{"compound": "tetragonal AgNiTi2", "space_group": "P4/mmm, #123", "method": "PBEsol", "volume per atom [Å3/atom]": 15}
{"compound": "Fe3PtN", "space_group": "Pm-3m", "method": "r2SCAN", "volume per atom [Å3/atom]": 11}
{"compound": "monoclinic ordered Si0.5Ge0.25Sn0.25", "space_group": "Cm, #8", "method": "LDA", "volume per atom [Å3/atom]": 19}
{"compound": "trigonal SnGe2STe2", "space_group": "P3m1, #156", "system": "at 4 GPa", "method": "PBEsol", "volume per atom [Å3/atom]": 24}
{"compound": "orthorhombic CoMo2B2", "space_group": "Immm, #71", "system": "-0.5% biaxial strain in the (001) plane", "method": "PET-OMAD-S (machine-learned potential)", "volume per atom [Å3/atom]": 10}
{"compound": "MgTi2O4", "space_group": "Fd-3m", "system": "-1% uniaxial strain along [001]", "method": "GFN1-xTB (tight binding)", "volume per atom [Å3/atom]": 9}
{"compound": "orthorhombic Au2BaSiSe4", "space_group": "I222, #23", "method": "HSE06", "volume per atom [Å3/atom]": 28}
{"compound": "tetragonal Al3Ni2Ta", "space_group": "P4/mmm, #123", "method": "r2SCAN", "volume per atom [Å3/atom]": 13}
{"compound": "tetragonal ZnCuRu2", "space_group": "P4mm, #99", "method": "OFR2", "volume per atom [Å3/atom]": 13}
{"compound": "orthorhombic CsPS3", "space_group": "Immm, #71", "method": "PBEsol+D3(BJ)", "remark": "doubtful: it relaxed to a cell whose proportions differ from the given one's by over 8%", "volume per atom [Å3/atom]": 26}
{"compound": "hexagonal LaMg6Ca", "space_group": "P-6m2, #187", "method": "r²SCAN-L", "volume per atom [Å3/atom]": 27}
{"compound": "cubic AlLa3O", "space_group": "Pm-3m, #221", "method": "LAK", "volume per atom [Å3/atom]": 27}
{"compound": "Cr3Si-type AlMo3", "method": "HISS", "volume per atom [Å3/atom]": 15}
{"compound": "orthorhombic Al2GaInLa", "space_group": "Cmcm, #63", "method": "rev-vdW-DF2", "volume per atom [Å3/atom]": 22}
{"compound": "tetragonal ordered W0.375Mo0.625", "space_group": "P4mm, #99", "method": "EAM (force field)", "volume per atom [Å3/atom]": 16}
{"compound": "cubic PtCu4Hf", "space_group": "F-43m, #216", "method": "HSE06", "volume per atom [Å3/atom]": 13}